{"formula": "scission by aqueous OH⁻ of the Zr–N bond in a ZrF3-NH2 cluster modeling the oxidized surface of zirconium nitride", "case": "3 further explicit waters, etchant at 1 mol/L, hydrolysis", "xc": "LC-ωPBE-D3(BJ)/SMD//B3LYP-D4", "remark": "this method missed its lab check; includes the metal's uptake of water; the metal may hold too few waters", "free energy of the pre-reaction complex with respect to the isolated reactants at 25 °C [kJ/mol]": -185.2, "Gibbs energy of the activated complex for zirconium–nitrogen bond rupture minus that of the isolated reactants at 25 °C [kJ/mol]": -134.8, "relative Gibbs energy of the post-reaction complex (25 °C, separated reactants as zero) [kJ/mol]": -176.1}
{"formula": "cerium-doped rocksalt ZnO, dopant site fraction 4.17%, compensating cation-vacancy site fraction 4.17%", "case": "stress-free, one quasi-random Zn44Ce2O48 cell", "xc": "r²SCAN+rVV10", "remark": "not checked against measurements", "lattice parameter a [Å]": 4.282}